Computed values

When In2VO5 (space group Cmcm) is calculated with DFT-HSE06, the theoretical band gap is 2.7 eV.
When Rb2Pd3P2 (space group C2) is calculated with DFT-HSE06, the theoretical band gap is 0.0 eV.
When Rb2Ti(PO4)2 (space group P-3) is calculated with DFT-HSE06, the theoretical band gap is 4.5 eV.
We ran DFT-HSE06 on zinc iron selenide (Zn4FeSe5) (space group R3m) and found that its theoretical band gap is 2.5 eV.